crystal, symmetry, measured, functional, result
Cl12FeLiW3, P312, -, r2SCAN+U+rVV10, volumetric mass density 4.44 g/cm3; E_hull (compound itself excluded from the hull) -2 meV per atom
cubic titanium(IV) carbide, -, "density 4.9 g/cm³ (cubic), cohesive energy 7.3 eV per atom (rock salt)", DFT (r2SCAN), volumetric mass density 4.91 g/cm3; E_hull (compound itself excluded from the hull) -48 meV per atom; cohesive energy per atom 7.13 eV per atom; D(EF) 0.12 per eV per atom
CsP2Pd2, C2/m, -, r2SCAN+rVV10, volumetric mass density 5.56 g/cm3; E_hull (compound itself excluded from the hull) -7 meV per atom; cohesive energy per atom 3.95 eV per atom; D(EF) 0.26 per eV per atom
RbSbSe2, C2/c, -, r2SCAN+rVV10, volumetric mass density 4.28 g/cm3; E_hull (compound itself excluded from the hull) 20 meV per atom; cohesive energy per atom 3.06 eV per atom
K2TcI6 (potassium hexaiodotechnetate), Fm-3m, -, r2SCAN+rVV10, volumetric mass density 4.46 g/cm3; E_hull (compound itself excluded from the hull) 23 meV per atom; cohesive energy per atom 2.79 eV per atom
LaMgRh3Ga, P-6m2, -, DFT (r2SCAN), volumetric mass density 8.35 g/cm3; cohesive energy per atom 4.78 eV per atom; D(EF) 0.532 per eV per atom
Al2Pt2Y, P4/nmm, -, DFT (r2SCAN), volumetric mass density 9.74 g/cm3; E_hull (compound itself excluded from the hull) 2 meV per atom; cohesive energy per atom 5.74 eV per atom; D(EF) 0.57 per eV per atom
Cu9Li4Ni3, R32, -, DFT (r2SCAN), volumetric mass density 7.06 g/cm3; E_hull (compound itself excluded from the hull) 23 meV per atom; cohesive energy per atom 3.44 eV per atom; D(EF) 0.31 per eV per atom
IrLu5Pb4, P4/mcc, -, DFT (r2SCAN), volumetric mass density 11.86 g/cm3; E_hull (compound itself excluded from the hull) 89 meV per atom; cohesive energy per atom 4.54 eV per atom; D(EF) 0.85 per eV per atom
BBeMo, Cmcm, -, DFT (r2SCAN), volumetric mass density 6.16 g/cm3; cohesive energy per atom 5.27 eV per atom; D(EF) 0.637 per eV per atom
PdF2 (palladium difluoride), P2_1/c, "PdF2 (phase not stated): density 5.8 g/cm³ (293 K), cohesive energy 3.46 eV per atom (heats of formation)", DFT (r2SCAN), volumetric mass density 6.20 g/cm3; E_hull (compound itself excluded from the hull) 13 meV per atom; cohesive energy per atom 3.35 eV per atom
AgRbSe, P4/nmm, -, r2SCAN+rVV10, volumetric mass density 5.49 g/cm3; cohesive energy per atom 3.01 eV per atom
BaRbS4V, P2_1/m, -, DFT (PBE), volumetric mass density 3.08 g/cm3; cohesive energy per atom 4.31 eV per atom
CaNi2Si2, I4/mmm, -, DFT (r2SCAN), volumetric mass density 4.69 g/cm3; cohesive energy per atom 4.80 eV per atom; D(EF) 0.539 per eV per atom
Ni2SiTh, R-3m, -, DFT (r2SCAN), volumetric mass density 9.47 g/cm3; E_hull (compound itself excluded from the hull) 12 meV per atom; cohesive energy per atom 5.69 eV per atom; D(EF) 0.87 per eV per atom
BaSrTiO4, P-1, -, DFT (r2SCAN), volumetric mass density 4.81 g/cm3; cohesive energy per atom 6.12 eV per atom
FeAsO4 (iron(III) arsenate), P2_1/c, "FeAsO4 (monoclinic, P21/c): density 4.32 g/cm³ (single crystal, specific gravity)", r2SCAN+U, volumetric mass density 3.60 g/cm3; E_hull (compound itself excluded from the hull) 27 meV per atom
F6InTa, R-3, -, r2SCAN+U, volumetric mass density 4.47 g/cm3; E_hull (compound itself excluded from the hull) -43 meV per atom
CaCl4Mn2Te, P-3m1, -, PBE+U, volumetric mass density 2.96 g/cm3
Ca16Pd3SnO24, R-3, -, DFT (r2SCAN), volumetric mass density 4.30 g/cm3; E_hull (compound itself excluded from the hull) 26 meV per atom; cohesive energy per atom 5.27 eV per atom
BaHgIn, Imm2, -, DFT (r2SCAN), volumetric mass density 7.81 g/cm3; E_hull (compound itself excluded from the hull) -8 meV per atom; cohesive energy per atom 2.26 eV per atom; D(EF) 0.43 per eV per atom
VO (vanadium(II) oxide), P3m1, "VO (rock-salt, Fm-3m): density 5.758 g/cm³ (287 K)", r2SCAN+U+rVV10, volumetric mass density 5.47 g/cm3; E_hull (compound itself excluded from the hull) 105 meV per atom
AuCuHf2In2, P-4m2, -, DFT (r2SCAN), volumetric mass density 11.23 g/cm3; E_hull (compound itself excluded from the hull) 28 meV per atom; cohesive energy per atom 4.50 eV per atom; D(EF) 0.064 per eV per atom
double perovskite Ca2MgO6Os, -, -, DFT (r2SCAN), volumetric mass density 5.67 g/cm3; E_hull (compound itself excluded from the hull) -47 meV per atom; cohesive energy per atom 5.57 eV per atom; D(EF) 0.34 per eV per atom
Br4Fe2O, C2/m, -, r2SCAN+U+rVV10, volumetric mass density 3.51 g/cm3; E_hull (compound itself excluded from the hull) 133 meV per atom
K2RuO4 (potassium ruthenate(VI)), Pnma, -, DFT (r2SCAN), volumetric mass density 3.22 g/cm3; E_hull (compound itself excluded from the hull) 33 meV per atom; cohesive energy per atom 4.24 eV per atom
Li3Ni2O5, C2, -, r2SCAN+U, volumetric mass density 4.47 g/cm3; E_hull (compound itself excluded from the hull) 28 meV per atom
NaFeF3 (sodium iron trifluoride), Pnma, -, DFT (r2SCAN), volumetric mass density 3.75 g/cm3; E_hull (compound itself excluded from the hull) 23 meV per atom; cohesive energy per atom 4.30 eV per atom
Na4O8Ti3, F222, -, DFT (r2SCAN), volumetric mass density 3.66 g/cm3; E_hull (compound itself excluded from the hull) 92 meV per atom; cohesive energy per atom 5.47 eV per atom
S2ScTeTm, C2/m, -, DFT (r2SCAN), volumetric mass density 5.00 g/cm3; E_hull (compound itself excluded from the hull) 14 meV per atom
CuCl2 (copper dichloride), Pnnm, CuCl2 (phase not stated): density 3.4 g/cm³ (monoclinic), r2SCAN+D4, volumetric mass density 3.45 g/cm3
orthorhombic NiO3Pr, -, -, DFT (r2SCAN), volumetric mass density 7.38 g/cm3; E_hull (compound itself excluded from the hull) -109 meV per atom; D(EF) 0.11 per eV per atom